## dried a-SiO<sub>2</sub> with strained, exposed Si atoms and 1.4 free OH groups per nm², C atom (bonded to 3 H and O; C-O 1.44 Å; one of 2 alike) of intact adsorbed SiPh(OMe)3, coverage 0.69 × 10¹⁴ cm⁻²
HSE06 ΔSCF on r2SCAN+rVV10 geometries results
remark: not checked against measurements; one small patch, and a learned potential made the glass; the surface is metastable, as it has a lower form; at best metastable, as a reacted form is lower
C 1s core-level shift vs. C bonded to 3 H and O in gas-phase SiPh(OMe)3: 0.21 eV

## bare m-HfO<sub>2</sub>(-111) surface, C atom (in C4H10Ga; bonded to 3 H and C; 2.2 Å above the adsorbate-free surface's top heavy atom) of the adsorbed product of the step GaEt3 → GaEt2* + Et*, coverage 0.76 × 10¹⁴ cm⁻²
r2SCAN ΔSCF on r2SCAN+rVV10 geometries results
remark: not checked against measurements; the product may have lower forms
C 1s CLS (zero at C attached to 3 H and C in gas-phase Et3Ga): -0.64 eV
initial-state part of the C 1s shift (relative to C bonded to 3 H and C in gaseous GaEt3): 0.51 eV
ΔBE_fs of C 1s referenced to C bonded to 3 H and C in gaseous GaEt3: -1.15 eV

## Si(100)-(2×1), with one F on each dimer atom, C atom (in C5H2F6O2; bonded to O and 2 C, and to Si of the surface) of reacted hexafluoroacetylacetone (enol) (inserted into a surface Si-Si bond), coverage 0.85 per nm²
HSE06 ΔSCF on r2SCAN+rVV10 geometries results
remark: not checked against measurements; other products may be lower
C 1s core-level shift vs. gas-phase hexafluoroacetylacetone (reference C bonded to O and 2 C, 1.31, 1.36 and 1.52 Å from its non-H neighbours): -1.49 eV

## bare NiSi (010) substrate (Pnma axes, b < a, c), C atom (bonded to H and 2 C, and to Si of the surface) of intact adsorbed CoCp2, coverage 0.89 × 10¹⁴ cm⁻²
r2SCAN ΔSCF on r2SCAN+rVV10 geometries results
remark: not checked against measurements; the thin slab distorts; the surface is metastable, as it has a lower form; partly dissociated, with a bond stretched by over 18%; a bond of the surface opens
E<sub>B</sub>(C 1s) + Φ(adsorbate-free surface) − E<sub>B</sub>(C 1s of C bonded to 4 H in gas-phase CH<sub>4</sub>): -1.82 eV
initial-state C 1s binding energy shift (vs. C bound to 4 H in gaseous CH<sub>4</sub>, work function of the adsorbate-free surface added): 1.98 eV
final-state (FS) term of the C 1s CLS (ref. C bound to 4 H in CH<sub>4</sub> gas, adsorbate-free surface WF added): -3.80 eV

## (-111)-oriented monoclinic ZrO<sub>2</sub> after surface hydroxylation (4.5 × 10¹⁴ OH/cm² in bridging sites), C atom (bonded to 2 H, C and Al; C-C 1.54 Å, C-Al 1.98 Å) of intact adsorbed AlEt3, coverage 0.75 × 10¹⁴ cm⁻²
PBEsol ΔSCF on r2SCAN+rVV10 geometries results
remark: not checked against measurements; a bond of the surface opens
ΔBE(C 1s) vs. C bonded to 2 H, C and Al in AlEt3(g): -1.73 eV

## bare RuAl(110), C atom (bonded to 3 H and N; C-N 1.44 Å; one of 2 alike) of intact adsorbed Ti(NMe2)4, coverage 1.00 per nm²
r2SCAN ΔSCF on r2SCAN+rVV10 geometries results
remark: not checked against measurements
core-level C 1s binding-energy shift (relative to C bonded to 3 H and N in gaseous Ti(NMe2)4, a mean over 8 such atoms, after adding the adsorbate-free surface's work function): -0.63 eV
initial-state part of the C 1s shift (relative to C bonded to 3 H and N in gaseous Ti(NMe2)4, a mean over 8 such atoms, after adding the adsorbate-free surface's work function): 1.89 eV
final-state (screening) part of the C 1s shift (relative to C bonded to 3 H and N in gaseous Ti(NMe2)4, a mean over 8 such atoms, after adding the adsorbate-free surface's work function): -2.52 eV

## sapphire (alumina), carbon-yttrium pair (C<sub>Al</sub>–Y<sub>Al</sub>), charge +1, atom: C with 3 O at 1.30 Å and 1 Y at 3.12 Å, part of the defect
r2SCAN ΔSCF results
remark: such values missed their lab check; less sure, as charge may have moved towards the hole
ΔE<sub>B</sub>(C 1s) relative to C_Al (q = +1): 0.05 eV
core-hole screening contribution to the C 1s binding-energy shift with respect to substitutional C_Al with charge +1: -0.01 eV

## (0001) surface of β-Si<sub>3</sub>N<sub>4</sub> with NH<sub>2</sub> and NH coverages of 6.0 and 6.0 nm⁻², C atom (in a molecule with no bond to the surface; bonded to N and 3 C; one of 2 alike) of intact adsorbed Mo(NtBu)2(NMe2)2, coverage 0.67 × 10¹⁴ cm⁻²
r2SCAN ΔSCF on r2SCAN+rVV10 geometries results
remark: not checked against measurements
core-level C 1s binding-energy shift (relative to C bonded to N and 3 C in gaseous Mo(NtBu)2(NMe2)2): -0.37 eV
initial-state part of the C 1s shift (relative to C bonded to N and 3 C in gaseous Mo(NtBu)2(NMe2)2): 0.19 eV
final-state (screening) part of the C 1s shift (relative to C bonded to N and 3 C in gaseous Mo(NtBu)2(NMe2)2): -0.56 eV

## Ge(100)-p(2×2) (clean, buckled dimers), C atom (bonded to H, C and S, and to Ge of the surface; one of 2 alike) of intact adsorbed thiophene, coverage 0.78 × 10¹⁴ cm⁻²
r2SCAN ΔSCF on r2SCAN+rVV10 geometries results
remark: not checked against measurements
core-level C 1s binding-energy shift (relative to C bonded to H, C and S in gaseous thiophene): -1.22 eV
initial-state part of the C 1s shift (relative to C bonded to H, C and S in gaseous thiophene): 1.07 eV
final-state (screening) part of the C 1s shift (relative to C bonded to H, C and S in gaseous thiophene): -2.29 eV

## 4H-SiC (P63mc), Ge on Si's site next to N on C's site, 4H polytype, charge +1, on the Si site with 4 C at 1.89 to 1.90 Å and the C site with 4 Si at 1.88 to 1.90 Å, atom: C with 3 Si at 1.88 to 1.90 Å and 1 Ge at 1.93 Å, 1.9 Å from the defect
HSE06 ΔSCF on r2SCAN geometries results
remark: such values missed their lab check
ΔE<sub>B</sub>(C 1s) relative to the same site in the perfect lattice: 0.59 eV
ΔE<sub>B</sub>(C 1s) relative to the perfect-crystal C site average: 0.62 eV

## Ru(0001) surface with a 1/4 ML p(2×2) oxygen adlayer in hcp hollow sites, C atom (bonded to 3 H and Zn; one of 2 alike) of intact adsorbed ZnMe2, coverage 0.99 × 10¹⁴ cm⁻²
r2SCAN ΔSCF on r2SCAN+rVV10 geometries results
remark: not checked against measurements; at best metastable, as a reacted form is lower
ΔBE C 1s + φ (ref. C bonded to 3 H and Zn in gaseous ZnMe2, φ of the adsorbate-free surface): -1.55 eV
initial-state part of the C 1s shift (relative to C bonded to 3 H and Zn in gaseous ZnMe2, after adding the adsorbate-free surface's work function): 1.01 eV
final-state (screening) part of the C 1s shift (relative to C bonded to 3 H and Zn in gaseous ZnMe2, after adding the adsorbate-free surface's work function): -2.56 eV

## bare W(110), C atom (bonded to H and 2 C, and to W of the surface) of intact adsorbed HfCp(NMe2)3, coverage 0.88 per nm²
RPBE ΔSCF on r2SCAN+rVV10 geometries results
remark: not checked against measurements; partly dissociated, with a bond stretched by over 18%
core-level C 1s binding-energy shift (relative to C bonded to H, 2 C and Hf in gaseous HfCp(NMe2)3, after adding the adsorbate-free surface's work function): -0.97 eV